Simulation summary

Within GGA-PBEsol, fluorite-type NiSi2 is found to have an incompressibility of 158 GPa.
Within GGA-PBEsol, Al4PAs2Sb in Cm (remark: doubtful) is found to have an effective mass of electrons of 0.33 m0.
Within r2SCAN meta-GGA, SnHfSi2O8 in Imm2 (-0.8% biaxial strain in the (001) plane) is found to have a theoretical E_g^dir of 3.774 eV.
Al2Ga2PAs3 in P-4m2, no. 115 ((001) in-plane biaxial strain of -0.5%) was studied in GW (G0W0@PBE), where its theoretical energy band gap equals 1.7 eV.
Cs3K3O2Br2 in Fmmm was studied in GGA-PBE, where its volume per atom equals 35 Å3/atom.
TaScO4 in P-4m2, no. 115 was studied in GGA-PBEsol (remark: doubtful: it includes the strain energy of another functional's geometry), where its ΔE_f equals -3.2 eV per atom.
Pt2SnS6 in P-31m, no. 162 was studied in GW (G0W0@PBE), where its theoretical energy band gap equals 1.6 eV.
Within PBE+U, Cu2MnK3F9 in P4/mmm, no. 123 is found to have a cell parameter a of 4.158 Å and a c of 12.33 Å.
Ti2BiKO6 in P4/mmm, no. 123 (constrained to the KBiHf2O6 lattice) was studied in GGA-PBEsol (remark: doubtful), where its hole effective mass m_h* harmonically averaged over directions equals 1.698 m0.
Within PBE0, SnTiBa2O6 in Fm-3m, no. 225 (pressurized to 6 GPa) is found to have a theoretical E_g^dir of 5.549 eV.
Within HSE06@PBE, GaCsS2-mC16 (+1% uniaxial strain parallel to [010]) is found to have a theoretical energy band gap of 4.0 eV.
Within vdW-DF-cx, Hf5SiN8 in R-3m, no. 166 is found to have a volume per atom of 12 Å3/atom.
Within GGA-PBEsol, Mg2Mn3AlS8 in R-3m (on the lattice of Mg2Mn3AlSe8) is found to have a magnetization M of 0.9 Bohr magnetons per atom.
Within AM05, GaSc6YN8 in Pm, no. 6 (remark: doubtful: it includes the strain energy of another functional's geometry) is found to have a ΔE_f of -1.9 eV per atom.
A two-dimensional crystal of BiSb3Se2Te4 was studied in GGA-PBEsol, where its conduction band minimum below the vacuum level equals 4.4 eV.
Sn2GeSe6 in C2/m, no. 12 ((001) in-plane biaxial strain of +2.4%) was studied in PBE+D3(BJ), where its E_strained − E_unstrained equals 5.818 meV atom⁻¹ and its mean in-plane normal stress in the tension-positive convention equals 1.506 GPa.